Calculated properties

According to r²SCAN, a neutral O vacancy defect (site 3 of 3) in GeAl<sub>2</sub>O<sub>4</sub> (Ama2) (42 atoms per supercell, pure elements as reference) has a formation energy of 6.32 eV.

At the r²SCAN level, the Sc<sub>5</sub>SiTe<sub>4</sub>(100) surface (I4/m) (13.6 Å thin film) shows a mean nearest-neighbour distance of 2.743 angstrom, a slab thickness between the outermost nuclei of 13.40 angstrom and a closest atom–atom distance of 2.604 angstrom.

At the PET-OMAD-S (machine-learned potential) level, Sc3Sn4Si (P-6) shows a volume of 22.1 Å^3/atom.

At the r2SCAN+D3(BJ) level, VSeSH (Pm) shows an onset energy of strong light absorption (abs. coeff. 10/μm) of 2.038 eV, a reflectance at 589 nm of 48.04 %, a refractive index at a wavelength of 589 nm of 5.428, an absorption index k at 589 nm of 0.681, a refractive index at a wavelength of 193 nm of 0.997 and an absorption index k at 193 nm of 1.872.

According to HISS, a neutral Y-on-Ir antisite (next to 3 Y and 6 Zn) in YIrZn (P31m) (27-atom cell) has a density of states within about 0.4 eV of the Fermi energy of 0.474 states/eV per atom.

At the PBEsol+DMFT level, Nb substituting for Ta in TaIr (P4/mmm) (12.5% Nb) shows a largest persistent d-electron local moment in the paramagnet of 0.076 μ_B and a maximum short-time (τ = 0) d-shell moment of 1.694 μ_B.

At the PET-MAD-S 1.6 (machine-learned potential) level, BaMo2WSe3 (P21/m) shows an isotropic shear modulus μ (Hill approximation) of 28.02 GPa, an E<sub>VRH</sub> of 71.03 GPa, a largest normal-mode wavenumber at the simulation cell's Brillouin-zone center of 263.1 cm⁻¹, an energy relative to the composition-weighted average of BaMo<sub>3</sub>Se<sub>3</sub> and BaW<sub>3</sub>Se<sub>3</sub> in their P63/m forms of -3.448 meV atom⁻¹, a Poisson's ratio from the Hill-averaged bulk and shear moduli of 0.268 and a polycrystalline longitudinal elastic wave velocity v<sub>l</sub> of 3.369 km s⁻¹.

According to HSE, a neutral Se vacancy defect (3-fold site) in Ti<sub>2</sub>Se<sub>3</sub> (P2<sub>1</sub>/m) (30-atom supercell) (remark: doubtful: the average over energy may be far from the value at the Fermi level itself, and can even change the other way) has a density of states within about 0.4 eV of the Fermi energy of 0.376 states/eV per atom.

At the rev-vdW-DF2 level, the Nb<sub>4</sub>Rh(0001) surface (R-3m) (13.8 Å thin film) shows an E<sub>vac</sub> − E<sub>F</sub> of 4.02 eV.

At the PET-MAD-S 1.6 (machine-learned potential) level, vanadium incorporated on the Re sublattice (site 1 of 2) in Re<sub>3</sub>MoO<sub>12</sub> (Pmmm) (site fraction 1/6) shows a substitution energy of -1.64 eV.

According to r²SCAN, a neutral Hg vacancy defect (site 3 of 3) in Cd<sub>2</sub>Hg<sub>3</sub>S<sub>3</sub>Se<sub>2</sub> (Imm2) (30-atom supercell) has an avg. 1NN radial relaxation around the defect (+ outward, − inward) of -0.183 angstrom and a maximum atomic displacement in the host lattice of 0.250 angstrom.

According to HSE, the Ti<sub>5</sub>Ir<sub>6</sub>Zn(001) surface (Immm) (12.3 Å thin film) has a calculated bandgap energy of 0.00 eV.

At the r²SCAN level, the La<sub>2</sub>Au<sub>6</sub>Al(11-20) surface (P-3m1) (6.3 Å thin film) shows an E<sub>vac</sub> − E<sub>F</sub> of 4.20 eV.

According to DD-PBE0, two-layer pseudowollastonite (CaSiO3) (C2/c) has a calculated widest gap in the density of states around E<sub>F</sub> of 8.453 eV and a calculated gap between the highest occupied and lowest unoccupied levels of 8.453 eV.

At the SevenNet-0 (machine-learned potential) level, Ag<sub>2</sub>HgSiOTe<sub>2</sub>Se (Cm) shows a transverse acoustic velocity v<sub>T</sub> in polycrystalline form of 1.088 km s⁻¹ and a θ<sub>D</sub>^el of 122.0 K.

According to HSE, Ir incorporated on the Ge sublattice (site 1 of 2) in Pt<sub>2</sub>Ge (P31m) (site fraction 1/9) has a density of states within about 0.4 eV of the Fermi energy of 0.358 states/eV per atom.